Computed values

* Al2In2PAs2Sb in Pmm2: PET-OMAD-S (machine-learned potential) formation energy -0.25 eV per atom